crystal & space group & case & method & remark & result & experiment \\
\hline
Ga$_3$ScAl$_2$N$_6$ & P31m & ε$_{biax}$ = +1% in the (0001) plane & DFT-PBEsol & - & mean electron effective mass 0.23 electron masses & - \\
ordered In$_{0.25}$Ga$_{0.375}$Al$_{0.375}$N & Cm & +1% axial strain in the [001] direction & DFT-PBE & - & volume 12.4 Å³ per atom & - \\
Ga$_2$Al$_3$BN$_6$ & P3m1 & - & DFT-PBE & - & mean electron effective mass 0.29 electron masses & - \\
Ti$_7$C$_3$N$_4$ & R3m & ε$_{biax}$ = +0.75% in the (11-20) plane & DFT (r2SCAN) & - & volume 9.9 Å³ per atom & - \\
ordered Sn$_{0.25}$Ge$_{0.75}$S$_{0.25}$Se$_{0.75}$ & Pm & +3.6% axial strain in the [010] direction & DFT (LDA) & - & calculated smallest direct gap 0.596 eV & - \\
ordered Ge$_{0.2}$Si$_{0.8}$C & I-4m2 & ε$_{biax}$ = +0.8% in the (001) plane & DFT-PBE & - & energy relative to the unstrained cell 1.645 meV/atom; mean in-plane stress, positive in tension 3.154 GPa & - \\
CaGaSnH & P3m1 & - & MACE-MPA-0 (machine-learned potential) & without LO-TO splitting & highest zone-center phonon frequency 1198 cm⁻¹ & - \\
Fe2GeS4 & Fd-3m & - & optB88-vdW & - & calculated band gap 0.00 eV & Fe2GeS4 (Pnma): band gap = 1.36 eV (direct) \\
ordered Sn$_{0.25}$Si$_{0.75}$O$_2$ & C2/m & ε$_{biax}$ = -2% in the (010) plane & DFT-PBEsol & - & lattice constant a 8.405 Å; lattice constant b 5.753 Å; lattice constant c 4.272 Å; density 5.324 g/cm³; mean distance to the nearest neighbour 1.788 Å; shortest distance from O to its first shell of neighbours 1.746 Å & - \\
ordered Cd$_{0.8}$Zn$_{0.2}$Te & Imm2 & - & DFT-PBE & - & volume 34.5 Å³ per atom & - \\
PdNiAuAg & Cm & - & DFT (r2SCAN) & - & density of states within about 0.2 eV of the Fermi level 0.712 states/eV per atom; mean Fermi velocity 3.763 10⁵ m/s; spin polarisation near the Fermi level -57.74 %; largest spin moment on one atom 0.866 μB & - \\
ε-Ti2N & P42/mnm & -3% uniaxial strain along [100] & DFT-PBE & - & lattice constant c 3.039 Å; density 4.950 g/cm³; mean distance to the nearest neighbour 2.074 Å; shortest distance from Ti to its first shell of neighbours 2.074 Å; longest distance from Ti to its first shell of neighbours 2.075 Å; mean transverse strain 1.000 % & unstrained Ti2N (P42/mnm): density = 4.91 g/cm³ (X-ray density); unstrained Ti2N (rutile, P42/mnm): a = 4.945, c = 3.034 Å \\
MAX-phase Mo$_2$GaC & - & ε$_{biax}$ = +0.75% in the (0001) plane & WC & - & density of states within about 0.2 eV of the Fermi level 0.573 states/eV per atom & - \\
NbReS$_2$Te$_2$ & Pmn2$_1$ & - & rev-vdW-DF2 & - & volume 22.2 Å³ per atom & - \\
MgCd$_2$Te$_3$ & P3m1 & - & PET-OMAD-S (machine-learned potential) & - & volume 33.9 Å³ per atom & - \\
Ti$_2$Nb$_3$N$_5$ & R-3m & - & r2SCAN+D3(BJ)-ATM & - & density of states within about 0.2 eV of the Fermi level 0.434 states/eV per atom & - \\